DFT results

Formula, Symmetry, Theory, Incompressibility [GPa]
orthorhombic Sn₂SiGe, Imm2, PBEsol, 56
V2TaIr, P42/mmc, PBEsol, 254